Simulation summary

## trigonal SnGe3(10-10) surface in P-3m1, No. 164, 10.8 Å film, hydrogen-capped
r²SCAN results
CBM depth below vacuum: 3.88 eV

## CdHgSeTe in P3m1, (11-20) surface, 6.7 Å film
LDA results
CBM depth below vacuum: 4.50 eV

## half-Heusler LiZnN(110) surface, 5.2 Å film
GGA-PBE results
CBM depth below vacuum: 3.44 eV

## SnGe in P-6m2, (0001) surface, 7.2 Å film, hydrogen-capped
LDA results
CBM depth below vacuum: 4.24 eV

## 3R-MoSe2, ultrathin sheet, 1 layer
r2SCAN+D3(BJ) results
CBM depth below vacuum: 3.98 eV

## alpha-SnO in P4/nmm, sheet, 2 layers
r2SCAN+rVV10 results
CBM depth below vacuum: 3.56 eV
experimental value: SnO (P4/nmm): electron affinity = 3.8 eV (printed film about 4 nm thick, UPS)

## trigonal SnO2(0001) surface in P3221, No. 154, 10.4 Å film
GGA-PBEsol results
CBM depth below vacuum: 5.59 eV
experimental value: SnO2 (P42/mnm): electron affinity = 4.8 eV

## chalcopyrite CdGeAs2(110) surface in I-42d, No. 122, 16.8 Å film
PW91 results
CBM depth below vacuum: 4.31 eV

## trigonal CdHgS2(11-20) surface in P3m1, No. 156, 4.2 Å film
HSE results
CBM depth below vacuum: 3.60 eV

## rhombohedral Zn2SSe(11-20) surface in R3m, No. 160, 4.0 Å film
HSE results
CBM depth below vacuum: 2.99 eV

## cubic LuN(001) surface in Fm-3m, No. 225, 14.1 Å film
TPSS results
CBM depth below vacuum: 3.08 eV

## rhombohedral Mg3ZnO4(11-20) surface in R-3m, No. 166, 6.0 Å film
GGA-PBEsol results
CBM depth below vacuum: 3.32 eV

## trigonal GaAlTe2 in P3m1, No. 156, ultrathin sheet, 2 layers
MS2 results
CBM depth below vacuum: 3.77 eV

## rhombohedral TlBiTe2(10-10) surface in R-3m, No. 166, 7.9 Å film
RPBE results
CBM depth below vacuum: 4.14 eV

## BP, ultrathin sheet
optB86b-vdW results
CBM depth below vacuum: 4.30 eV

## monoclinic Bi3SbSe3Te3 in Cm, No. 8, ultrathin sheet, 2 layers
HSE results
remark: doubtful
CBM depth below vacuum: 4.60 eV